Computed values

We ran PBE on KCr3Se3S2 (space group No. 11) and found that its crystal density is 4.39 g/cm3 and its energy of cohesion is 3.79 eV atom⁻¹.